Computed values

At the r²SCAN+SOC level, the (11-20) surface of TaMoN2 (space group P-6m2) (5.7 Å film) shows a density of states within about 0.2 eV of the Fermi level of 0.435 states/eV per atom.
According to r²SCAN, tetragonal ZrTaNi2Ge4 (space group P4mm, tetragonal) has a volume of 15 Å³/atom.
At the ωB97X level, orthorhombic magnesium ditelluride (space group Pnnm, orthorhombic) shows a calculated widest gap near the Fermi level of 5.859 eV and a calculated gap between filled and empty levels of 5.859 eV.
According to HSE06, MgWN2 (space group P63/mmc) has a calculated band gap of 1.6 eV.
According to HSE03, orthorhombic VRu2Zn (space group Immm, orthorhombic) has a calculated band gap of 0.0 eV.
According to LDA, a (0 1 0)-oriented surface of orthorhombic Al3PAs2 (space group Imm2, orthorhombic) (17.9 Å film) (remark: doubtful: it includes the strain energy of another functional's geometry) has a surface energy of 0.9 J/m2.
According to r²SCAN+SOC, a Ta-on-Nb substitution (TaNb) in rhombohedral Nb3Mo4 (space group R-3, rhombohedral) (1 in 12) (remark: doubtful: it includes the strain energy of another functional's geometry) has a substitution energy of -0.2 eV.
According to HSEsol, a (1 0 0)-oriented surface of tetragonal Ba2As (space group I4/mmm, tetragonal) (12.3 Å film) has a calculated band gap of 0.0 eV.
At the PBEsol level, a neutral Zn interstitial in Zn4SeTe3 (space group P3m1) (32-atom cell, from the pure elements) shows a defect formation energy of 1.8 eV.
According to r²SCAN, triclinic TiVWFe5Co4 (space group P1, triclinic) (remark: doubtful) has a density of states within about 0.4 eV of the Fermi level of 0.820 states/eV per atom, a spin polarisation near the Fermi level of -70.97 % and a largest spin moment on one atom of 2.199 μB.
According to r²SCAN, orthorhombic PdAl (space group Pnma, orthorhombic) has a volume of 15 Å³/atom.
At the r²SCAN level, rhombohedral SrCu2Sn (space group R-3m, rhombohedral) shows a density of states within about 0.2 eV of the Fermi level of 0.271 states/eV per atom and a mean Fermi velocity of 7.596 10⁵ m/s.
According to r²SCAN, a neutral Ru interstitial in KRuTeO6 (space group P312) (27-atom cell) (remark: not the ground state) has a calculated widest gap near the Fermi level of 1.181 eV and a calculated gap between filled and empty levels of 0.000 eV.
According to WC, the (0001) surface of ZrCu3 (space group P63/mmc) (6.3 Å film) has a work function of 4.0 eV.
According to r²SCAN, the (100) surface of LaPdCuSn2 (space group P4/nmm) (6.7 Å film) has a density of states within about 0.2 eV of the Fermi level of 0.743 states/eV per atom.
According to HISS, a (10-10) film of CsMo3Te3 (about 9 Å thick) (remark: doubtful: the k-mesh, or the interpolation on it, may be too coarse) has a work function of 3.2 eV.
At the HSE06 level, tetragonal BaRhIrSn2 (space group P4/nmm, tetragonal) shows a density of states within about 0.4 eV of the Fermi level of 0.525 states/eV per atom.
According to SevenNet-0 (machine-learned potential), rhombohedral PtPdNi2 (space group R-3m, rhombohedral) (remark: without LO-TO splitting) has a top optical phonon of 258 cm-1.
At the HISS level, hexagonal KPbP (space group P6_3mc, hexagonal) shows a calculated band gap of 1.1 eV.
Measurements on Mg2GeSe4 (orthorhombic, Pnma) find a band gap of 2.02 eV (single crystal). According to TASK, tetragonal Mg2GeSe4 (space group I-42m, tetragonal) has a calculated band gap of 3.1 eV.
According to r²SCAN, the (11-20) surface of Ti3NiS6 (space group R-3) (11.5 Å film) has a work function of 5.5 eV.
According to r²SCAN, a (0 0 1)-oriented surface of monoclinic Ta10W (space group C2/m, monoclinic) (18.5 Å film) has a surface energy of 3.0 J/m2.
According to HSE06, a neutral Ca-on-La antisite in BaCa2LaNi (space group P4/mmm) (30-atom cell) has a density of states within about 0.4 eV of the Fermi level of 0.724 states/eV per atom.
According to LDA, rhombohedral As3Se2SCl3 (space group R3, rhombohedral) has an energy of formation of -0.5 eV/atom.
According to MACE-MPA-0 (machine-learned potential), hexagonal Y3RhAgPdGa3 (space group P-6, hexagonal) has a shear modulus (Hill average) of 27.65 GPa, a Young's modulus (Hill average) of 74.60 GPa, a highest zone-centre vibration of the computed cell of 177.1 cm⁻¹, an energy of mixing from Y3RhPd2Ga3 and Y3RhAg2Ga3 in the P-62m structure of 1.853 meV/atom, a Poisson's ratio (Hill average) of 0.349 and a longitudinal speed of sound in a polycrystal of 4.086 km/s.
At the PBEsol level, InGa3Al2N6 (space group R3) shows a volume of 12 Å³/atom.
According to BLYP, a (11-20)-oriented surface of hexagonal Mg2Pd3Sn3 (space group P6_3/mcm, hexagonal) (7.9 Å film) (remark: doubtful: it includes the strain energy of another functional's geometry) has a surface energy of 0.6 J/m2.
According to HSE06+D3, monoclinic SnPt3S8 (space group P2/m, monoclinic) has a mean spacing of the layers of 5.524 Å.
At the PET-OMat-S (machine-learned potential) level, rhombohedral Mg3Zn8Al (space group R3m, rhombohedral) shows a bulk modulus of 64 GPa.
At the r²SCAN level, a (1 0 0)-oriented surface of orthorhombic Ta2Ru5As (space group Pbam, orthorhombic) (5.4 Å film) shows a work function of 4.2 eV.
According to HSE12s, orthorhombic La5IrGa2 (space group Pbam, orthorhombic) has a density of states within about 0.4 eV of the Fermi level of 0.841 states/eV per atom.
According to r²SCAN, a (1 1 0)-oriented surface of tetragonal Y3Rh2In (space group P4/mmm, tetragonal) (7.2 Å film) has a surface energy of 1.2 J/m2.